| crystal | theory | remark | relative energy of substitutional Zn, referenced to the most stable Zn state there [eV] | energy of substitutional Zn paired with an Ru-site vacancy, relative to the lowest-energy Zn state there [eV] | ΔE of the Zn interstitial or interstitialcy vs. the most stable Zn configuration there [eV] |
|---|---|---|---|---|---|
| Zn diffusion along the Σ13 (31-40)[0001] symmetric tilt grain boundary in hcp Ru | RPBE | the same calculation in r2SCAN missed its lab check | 0.00 | 1.03 | 1.74 |